Computed values

Within evGW0@r2SCAN, wurtz-stannite copper zinc germanium selenide is found to have a computed band gap of 0.69 eV. Experiment gives Cu2ZnGeSe4 (tetragonal) a band gap of 1.63 eV.

Y$_5$ScSb$_6$ (C2/m) was studied in HSE06, where its computed band gap equals 0.00 eV.